Simulation summary

amorphous oxide with a metal composition of In:Ga:Zn = 2:3:1, In atom (bonded to 4 O; 2.88 Å from the defect) at interstitial H (charge -1; as H on metal; nearest metals Ga at 1.5 Å, Ga at 2.5 Å, Ga at 2.7 Å, In at 2.9 Å and In at 3.2 Å)
functional: r2SCAN meta-GGA
remark: such values missed their lab check, which had only other elements; a learned potential made the glass; usually not the lowest form at this charge
C_Q(¹¹⁵In): 282 MHz
quadrupole asymmetry parameter η: 0.57

(101) surface of α-cristobalite SiO2 with 4.9 Q³ silanols per nm², reaction O-Al(OH)(OiPr)* + H2O → O-Al(OH)2* + iPrOH (co-reactant's ligand exchange; following O-H* + AlMe2(OiPr) → O-AlMe(OiPr)* + CH4 and then O-AlMe(OiPr)* + H2O → O-Al(OH)(OiPr)* + CH4; the grafted Al is bonded to one O and one OH of the surface), 1.63 nm² supercell
functional: RPBE//r²SCAN+rVV10
remark: not checked against measurements
E(pre-reaction complex) − E(surface) − E(gas-phase reactant): -0.60 eV
final-state energy with the by-product desorbed, referenced to the isolated reactants: -0.19 eV
relative energy of the adsorbed product state before desorption (separated reactants = 0): -0.52 eV
E_des of the gas-phase product: 0.33 eV

parallel-plate capacitor of wurtzite-type Al0.67Sc0.33N(0001) with both Al(111) plates grounded, 8 cation planes thick, ordered alloy with zigzag chains of the rarer cation, fcc Al strained to fit the film, abrupt single-domain model, polarized from bottom to top, with one N vacancy in the outermost layer at the top interface, one per 55 Å², neutral cell, planes counted from the interface that the polarization points away from
functional: r²SCAN+rVV10
remark: not checked against measurements; an electrode reconstructed
electronic density of states D(E_F) in cation layer 1: 0.036 per eV per cation
electronic density of states D(E_F) in cation layer 2: 0.0041 per eV per cation
electronic density of states D(E_F) in cation layer 3: 0.00062 per eV per cation
electronic density of states D(E_F) in cation layer 4: 0.00018 per eV per cation
electronic density of states D(E_F) in cation layer 5: 0.00036 per eV per cation
electronic density of states D(E_F) in cation layer 6: 0.0018 per eV per cation

gas-phase ion-pair formation e⁻ + RhCp(vtms) → Rh(vtms)⁺ (rearranged) + Cp⁻ + e⁻, vtms: vinyltrimethylsilane
functional: r²SCAN-D4//ωB97X-D3(BJ)
remark: not checked against measurements
thermochemical threshold at 0 K: 7.95 eV

surface reaction CH3CH2I_ads → CH2CH2I_ads + H_ads on Mo(110) with 10.7 × 10¹⁴ cm⁻² of preadsorbed F, surface cell area 1.12 nm²
functional: harmonic transition-state theory on r²SCAN+rVV10//rev-vdW-DF2
remark: the same calculation in rev-vdW-DF2 missed its lab check on clean surfaces' barriers; the layer has a lower arrangement that the search missed; the barrier may be too high, as the path starts above the reactants' lowest state; the layer rearranges into a higher form than its reference, and a lower one may exist; any barrier to entering the layer is left out
base-10 logarithm of the reaction probability per incident gas molecule at 300 °C, if not blocked by the layer: -2.2

aluminium arsenide in F-43m, beryllium on the aluminum sublattice at the As-core 30° Shockley partial dislocation, Burgers vector 1/6⟨112⟩, line along ⟨110⟩, glide plane (111), core structure: glide set, with its core atoms paired along the line, one defect per 16.1 Å of line
functional: HSE06 on r²SCAN geometries
remark: the same calculation in r2SCAN missed its lab check in Si; includes the potential of a charged line, which depends on the cell
dislocation binding energy of the defect with charge -1, positive if attractive: 0.31 eV

H interstitial near the interfaces of ZrO2 on SiO2 on Si(001), 6.5 Å into the Si from interface 1, the upper (001) face of Si against SiO2, bonded to 2 Si at charge +1, bonded to 1 Si at charge -1, Fermi level at the VBM of Si, against H2 molecules
functional: r2SCAN meta-GGA
remark: one site in one model; its depth differs with its charge; not checked against measurements
E^f (q = -1): 2.15 eV

amorphous In2O3 (a-In2O3), O atom (neighbours In at 2.00 Å (which has 4 O), In at 2.13 Å (6 O), In at 2.14 Å (6 O); 2.74 Å from the defect) at an O vacancy (charge +2; the missing O was bonded to 4 In; nearest metals In at 2.3 Å, In at 2.5 Å, In at 2.5 Å, In at 2.7 Å and In at 3.7 Å)
functional: r2SCAN meta-GGA
remark: such values missed their lab check; a learned potential made the glass
¹⁷O quadrupolar coupling constant C_Q: 5.75 MHz
quadrupole asymmetry parameter η: 0.36

beta-Si3N4 in P63/m, Hf on Si's site next to P on Si's site, charge 0, spin 1/2, about C1 symmetry, nucleus: N with 1 P at 1.57 Å, 1 Si at 1.72 Å and 1 Hf at 2.04 Å, 2.04 Å from the atom with the most spin
functional: HSE06 hybrid DFT
remark: this charge is never the stable one
¹⁴N principal hyperfine coupling constant (smallest in magnitude): 20.4 MHz
¹⁴N HFC principal value A_ii (second largest in magnitude): 20.7 MHz
largest-magnitude principal value of the ¹⁴N hyperfine tensor: 23.0 MHz
core spin-polarisation contribution to the ¹⁴N Fermi contact term: 0.48 MHz

amorphous InGaZnO4 of low density (4.75 g/cm³), O atom (neighbours Ga at 1.84 Å (which has 4 O), In at 2.17 Å (6 O), In at 2.19 Å (3 O); 2.91 Å from the defect) at an O vacancy holding one H (charge 0; as H on metal; the missing O was bonded to 2 In and 1 Zn; nearest metals In at 2.1 Å, Zn at 2.2 Å, In at 2.4 Å, Ga at 3.1 Å and Ga at 3.8 Å)
functional: LAK on r²SCAN geometries
remark: a learned potential made the glass; it may ionize in a larger cell; this form is never the stable one in HSE06
s contribution to the local spin moment in the PAW sphere: 0.013 electrons
spin-up minus spin-down p occupancy of the atom's PAW sphere: 0.045 electrons

the aqueous cleavage of the Si-N bond of Si(NH2)2(OH)-NHSiH3 (a cluster model of silicon nitride) by HF, no further explicit waters, etchant at 1 mol/L, an alternative to the lowest path found, associative path
functional: ωB97M-V/C-PCM//B3LYP-D4
remark: this method missed its lab check; ωB97M-V's Si-N barriers are far below those from measured etch rates
activation free energy at 25 °C (largest rise from the reactants or any earlier minimum): 121.5 kJ/mol

magnesium monoxide, Hg_Mg, spin magnetic moments of 1 and 0 μB in charge states -1 and -2, respectively
functional: HISS + one-dimensional multiphonon theory with HSE06 coupling
remark: such values missed their lab check badly, and real capture can be far faster
electron capture cross-section σ_n at room temperature via direct multiphonon emission, defect charge q = -1 before capture: 1.8e-15 cm²

gaseous TeH(CF3), name: hydrido(trifluoromethyl)tellurium
functional: G0W0@ωB97X-D3(BJ)//ωB97X-D3(BJ)
remark: not checked against measurements
binding energy of occupied level 2 counted down from the HOMO, degenerate levels counted once: 11.9 eV
binding energy of occupied level 3 counted down from the HOMO, degenerate levels counted once: 13.2 eV
binding energy of occupied level 4 counted down from the HOMO, degenerate levels counted once: 15.3 eV
binding energy of occupied level 5 counted down from the HOMO, degenerate levels counted once: 16.0 eV
binding energy of occupied level 6 counted down from the HOMO, degenerate levels counted once: 17.0 eV
binding energy of occupied level 7 counted down from the HOMO, degenerate levels counted once: 18.5 eV

4H-carborundum, Si-on-C antisite defect next to Si-site vanadium, 4H polytype, charge 0, spin 1/2, on the quasi-cubic site of C and the quasi-cubic site of Si, about C1 symmetry, nucleus: Si with 3 Si at 2.18 to 2.19 Å and 1 V at 2.28 Å, part of the defect, 2.28 Å from the atom with the most spin
functional: DD-PBE0 on HSE06 geometries
Voronoi spin population of the atom: -0.007 electrons

the gas-phase oxidative addition Rh(CH2CHCH2)(CO)2 + CH4 → RhH(CH2CHCH2)(CH3)(CO)2
functional: transition-state theory with Eckart tunneling on ωB97M-V//ωB97X-D3(BJ)
remark: this method missed its lab check on rates; may be far slower at low pressure
log10 of the ratio of reaction rate to collision rate at 100 °C in the high-pressure limit: -25.7
log10 of the ratio of reaction rate to collision rate at 200 °C in the high-pressure limit: -21.1
log10 of the ratio of reaction rate to collision rate at 300 °C in the high-pressure limit: -18.1
log10 of the ratio of reaction rate to collision rate at 400 °C in the high-pressure limit: -15.9

SiH2Br2(ads) → SiHBr2(ads) + H(ads) on clean Si-terminated ZrSi2(021), axes c < a < b
functional: harmonic transition-state theory on r²SCAN+rVV10//rev-vdW-DF2
remark: the same calculation in rev-vdW-DF2 missed its lab check on barriers
log10 k_f(200 °C) in s⁻¹: 11.9
log10 k_f(300 °C) in s⁻¹: 12.1
log10 k_f(400 °C) in s⁻¹: 12.2
log10 of the reverse reaction rate per site in s⁻¹ at unit coverages and 300 °C: -0.3
log10 of the fraction of gas-phase collisions with the surface that lead to reaction at 300 °C: -0.5

bare Cu(100) slab, Cl atom (in Cl2HSi; bonded to Si) of reacted SiHCl3 (split into Cl2HSi (on Cu) and Cl (on Cu)), adsorbed at a surface density of 0.99 × 10¹⁴ per cm²
functional: r²SCAN ΔSCF on r²SCAN+rVV10 geometries
remark: its lab check passed, but had no case like this; other products may be lower
Cl 2p3/2 BE (vs. E_F, one-point calibration to experiment): 199.02 eV

pre-reactive complex for the protonolysis reaction Ru(OH)Cl(CO)3 + H2O → Ru(OH)2(CO)3 + HCl in the gas phase, S = 0
functional: ωB97X-D3(BJ)
interatomic distance R(Ru-Cl) for the bond cleaved during the reaction: 2.37 Å
Mayer bond index of the Ru-Cl bond that the reaction cleaves: 0.85
interatomic distance R(H-O) for the bond cleaved during the reaction: 0.97 Å
Mayer bond index of the H-O bond that the reaction cleaves: 0.94
Ru–O separation for the bond created by the reaction: 2.16 Å
Mayer bond index of the Ru-O bond that the reaction creates: 0.44

alpha-beryllium monoxide, Li_Be-H_i, charge state 0
functional: r2SCAN meta-GGA
remark: such values missed their lab check, which had only other elements; functionals differ on Be's initial-state shifts
ΔE_B(Be 1s) w.r.t. perfect bulk (initial-state approx., 1 atom, 2.6 Å from defect center): -0.18 eV
initial-state Be 1s core-level binding energy shift relative to pristine bulk for an atom 2.7 Å from the defect center (3rd highest value among 3 inequivalent site types at that distance): -0.27 eV
Be 1s BE shift vs. defect-free bulk in the initial-state approximation (single atom 2.7 Å from the defect centre, 2nd highest in value of 3 environments at this distance): 0.01 eV
initial-state Be 1s BE shift vs. pristine bulk (one atom at 2.7 Å from the defect center, highest-valued of 3 distinct environments there): 0.26 eV
initial-state Be 1s core-level binding energy shift relative to pristine bulk for an atom 2.8 Å from the defect center (3rd highest value among 3 inequivalent site types at that distance): -0.27 eV
initial-state chemical shift of the beryllium 1s binding energy with respect to the defect-free host, averaged over 2 atoms 2.8 Å from the defect centre (2nd of 3 environments at that distance in descending order of value): -0.08 eV

monoclinic hafnium(IV) oxide in P21/c, C_O-Li_i, charge 0, spin 1/2, on the O site with 4 Hf at a mean 2.20 Å, about C1 symmetry, nucleus: O with 4 Hf at 2.15 to 2.22 Å, 2.71 Å from the atom with the most spin
functional: DD-PBE0 on HSE06 geometries
a_iso(¹⁷O): -6.33 MHz
axial component of the ¹⁷O hyperfine tensor, (A∥ − A_iso)/2: -3.67 MHz
¹⁷O C_Q: -0.69 MHz
Voronoi spin population of the atom: 0.021 electrons

amorphous In-Ga-Zn oxide (In:Ga:Zn = 1:4:1), O atom (bonded to 2 Ga and 2 Zn; 3.45 Å from the defect) at interstitial H (charge +1; as a hydroxyl; nearest metals Ga at 2.4 Å, Zn at 2.5 Å, In at 2.6 Å, In at 2.8 Å and Zn at 3.4 Å)
functional: r2SCAN meta-GGA
remark: such values missed their lab check; a learned potential made the glass; the sign means little, as η is near 1
¹⁷O quadrupolar coupling constant C_Q: 4.39 MHz
quadrupole asymmetry parameter η: 0.95

zinc monoxide, Ir_Zn, charge +2, spin 1/2, about Cs symmetry, nucleus: Ir with 5 O at 1.92 to 2.07 Å, part of the defect and with the most spin
functional: HSE06 hybrid DFT
remark: sensitive to the k-mesh
Voronoi spin population of the atom: 0.640 electrons
atomic s spin population ρ_s (PAW sphere): 0.050 electrons
site-projected net spin of p character (PAW sphere): 0.013 electrons
d-projected spin magnetization within the atom's PAW sphere: 0.581 electrons
f-projected spin magnetization within the atom's PAW sphere: 0.001 electrons

dissociation of adsorbed Rh(cyclo[CCHCHCHCH])(C2H4)2 into Rh(C2H4)2* and cyclo[CCHCHCHCH]* on Rh(100)
functional: harmonic transition-state theory on RPBE//rev-vdW-DF2
remark: the saddle has no imaginary mode on a rigid slab
log10 of the reverse reaction rate per site in s⁻¹ at unit coverages and 300 °C: 8.6

amorphous oxide with a metal composition of In:Ga:Zn = 3:2:1, 14 O atoms (those within 4 Å of the defect) at an O vacancy holding one H (charge -1; as H on metal; the missing O was bonded to 1 In, 1 Ga and 2 Zn; nearest metals Ga at 1.8 Å, Zn at 1.8 Å, In at 2.4 Å, Zn at 2.4 Å and Ga at 2.6 Å)
functional: r2SCAN meta-GGA
remark: not checked against measurements; a learned potential made the glass; it may ionize in a larger cell; metals trap two of the electrons, and in HSE06 such forms are almost never as stable as charge +1; without the cell's charged background, about 0.2 eV higher per unit of positive charge
site-averaged initial-state O 1s CLBE shift relative to the same sites without the defect: 0.00 eV